First-principles data

Task: estimate the PBEsol result for CdHe2HfF6 (#225) (with the lattice vectors of CdHe2TiF6).
Answer: static relative permittivity 7.3

Q: What does HSE06 give for V2MoCo9 (#164)?
A: The enthalpy of formation is 0.45 eV/atom.

Q: What does PBEsol give for GeSi2 (#74) (uniaxial strain ε = +1% along [010])?
A: The ΔE vs. the undeformed cell is 0.923 meV per atom and the stress along the uniaxial loading direction (positive for tension) is 1.459 GPa.

Task: estimate the r²SCAN+D4 result for Cs4RbCuO2Se (#123) (remark: doubtful).
Answer: average high-frequency dielectric constant 3.343 and n∞ (orientational average) 1.828

Task: estimate the r2SCAN result for RbLiZnO2 (I-4m2).
Answer: average high-frequency dielectric constant 3.262, n∞ (orientational average) 1.806 and extraordinary minus ordinary refractive index -0.086

Q: What does optB86b-vdW give for Tl2S (#164) (with the lattice vectors of Tl2Se) (remark: without LO-TO splitting)?
A: The highest optical phonon frequency at Γ is 143 cm-1.

Task: estimate the HSE06 result for AgSbF4 (P4/mmm).
Answer: computed Eg (direct) 3.794 eV

Q: What does PBEsol give for AgMn2AlO4 (#121) (remark: not the ground state)?
A: The total magnetic moment per atom is 1.25 μB/atom.

Q: What does r2SCAN give for Zr2Mg (I4/mmm)?
A: The computed band-gap energy is 0.00 eV.

Q: What does HSE06 give for YZrZn4 (#216) (with the lattice vectors of YZrAl4)?
A: The frequency of the lowest Γ-point optical mode (negative values denote imaginary frequencies) is 70.04 cm-1.

Q: What does PBEsol give for Zr2FeRh (#123)?
A: The electronic density of states near the Fermi level (within about 0.2 eV) is 0.688 states/eV per atom, the average Fermi velocity is 4.025 10⁵ m/s, the degree of spin polarisation around EF is 31.97 %, the Voigt–Reuss–Hill shear modulus is 47.81 GPa, the VRH Young's modulus is 131.1 GPa and the elastic stiffness coefficient c11 is 240.9 GPa.

Task: estimate the GFN1-xTB (tight binding) result for GeSi4 (C2/m).
Answer: V/N 22.5 Å³/atom

Q: What does PET-MAD-S 1.6 (machine-learned potential) give for CdO (#156)?
A: The frequency of the lowest Γ-point optical mode (negative values denote imaginary frequencies) is 30.11 cm-1.

Q: What does CAM-B3LYP give for AgZnSO4F (#15)?
A: The computed Eg (direct) is 7.817 eV, the Voigt–Reuss–Hill shear modulus is 22.02 GPa, the VRH Young's modulus is 60.20 GPa, the Poisson's ratio (Voigt–Reuss–Hill average) is 0.367, the longitudinal sound velocity vl (polycrystalline) is 4.651 km s⁻¹ and the speed of sound (shear waves, polycrystal) is 2.133 km s⁻¹.

Task: estimate the PBEsol result for Ni6GeSi2 (#174).
Answer: V/N 11.0 Å³/atom

Q: What does WC give for AgF3 (#182) (remark: without LO-TO splitting)?
A: The highest optical phonon frequency at Γ is 486 cm-1.

Task: estimate the HSE06 result for Rb2Ag2SeTe (#187).
Answer: lattice parameter along the a axis 4.716 angstrom, unit-cell edge length c 10.22 angstrom, ρ 5.006 g/cm³, mean nearest-neighbour (NN) spacing 3.038 angstrom, minimum first-shell coordination distance d_min of Se 2.723 angstrom and longest Se bond length in the first coordination shell 2.723 angstrom

Q: What does MACE-MPA-0 (machine-learned potential) give for V2Ni2GeSi (P4mm)?
A: The elastic stiffness coefficient c44 is 77.28 GPa, the Poisson's ratio (Voigt–Reuss–Hill average) is 0.313, the longitudinal sound velocity vl (polycrystalline) is 6.280 km s⁻¹, the speed of sound (shear waves, polycrystal) is 3.278 km s⁻¹ and the θD^el is 470.4 K.

Task: estimate the r2SCAN result for Sc2CuPdAl2 (#12).
Answer: V/N 16.6 Å³/atom

Task: estimate the r2SCAN result for Ra4SO3 (#12).
Answer: V/N 27.5 Å³/atom

Task: estimate the HISS result for Ti2ZnN MAX phase (+2% (0001) biaxial strain) (remark: without LO-TO splitting).
Answer: highest optical phonon frequency at Γ 596 cm-1

Task: estimate the PET-OMAD-S (machine-learned potential) result for SiGe7 (#115) (uniaxial strain ε = -3% along [110]).
Answer: V/N 22.1 Å³/atom

Q: What does TM give for HfIr2Ga (#139) (-1.6% (001) biaxial strain)?
A: The electronic density of states near the Fermi level (within about 0.2 eV) is 0.259 states/eV per atom and the average Fermi velocity is 8.376 10⁵ m/s.

Task: estimate the LDA result for YCoAl5 (#123) (uniaxial ε_[100] = +3%, ε⊥ = 0).
Answer: computed band-gap energy 0.00 eV